DFT-r2SCAN run on monoclinic SrRh3As2 (space group #12) finished: net spin moment = 0.00 μB per atom
DFT-r2SCAN run on orthorhombic Sc5Pd2 (space group #66) finished: net spin moment = 0.00 μB per atom
r2SCAN+rVV10 run on K4Au6S5 (space group P-62c) finished: net spin moment = 0.00 μB per atom
r2SCAN+rVV10 run on La4Sb2I3 (space group P-3m1) finished: net spin moment = 0.00 μB per atom